crystal & symmetry & system & functional & remark & result \\
\hline
CuCr2Te4 & I41/amd & Fe substituting for Cu, 1 in 4 & DFT (LDA) & doubtful & D(E) averaged from about 0.4 eV below to about 0.4 eV above E_F 0.435 states/eV per atom; electron spin polarization in an energy window around E_F 4.92 %; net spin magnetic moment per cell 25.75 μB \\
LuCr4Al8 intermetallic & I4/mmm & neutral Cr vacancy, 26-atom cell & MS-PBEl & doubtful: the cells may be in different spin or electronic states, so their differences needn't come from the stated change & D(E) averaged from about 0.4 eV below to about 0.4 eV above E_F 0.554 states/eV per atom; electron spin polarization in an energy window around E_F -5.90 %; net spin magnetic moment per cell 2.627 μB; maximum site-projected spin moment 2.485 μB \\